DFT results

compound & system & theory & remark & result \\
\hline
N_O in amorphous In-Ga-Zn-O (In:Ga:Zn = 4:1:1) & at an O site originally bonded to Ga at 2.00 Å, Zn at 2.07 Å, In at 2.27 Å, In at 2.30 Å, Fermi level at the conduction band minimum, against ½N2 and ½O2 & HSE06 & a learned potential made the glass; not checked against measurements, and a related check on crystals missed; a single hole may be bound too weakly; one site in one model; includes a lasting rearrangement of the glass & formation energy in charge state 0 5.00 eV \\
self-trapped holes (a peroxide at charge +2) in amorphous In-Ga-Zn oxide (In:Ga:Zn = 10:1:1) & mean over sites at the top of the valence band, Fermi level at the conduction band minimum, against the perfect film & HISS & a learned potential made the glass; not checked against measurements, and a related check on crystals missed & formation energy in charge state +2 3.18 eV \\
MoH2Cp adsorbed on Si-terminated tetragonal MoSi2(112) & - & RPBE//rev-vdW-DF2 & the same calculation in rev-vdW-DF2 missed its lab check; some starts fell apart, so it may be short-lived & formation energy (reference species: Mo(s), CH4(g), H2(g)) 5.54 eV \\
Mo(C6H6) on the (110) surface of molybdenum precovered with 4.5 CN species per nm² & 1.12 nm² cell & RPBE//rev-vdW-DF2 & the same calculation in rev-vdW-DF2 missed its lab check on clean surfaces; the layer rearranges into a higher form than its reference, and a lower one may exist & formation energy (reference species: Mo(s), CH4(g), H2(g)) 6.39 eV \\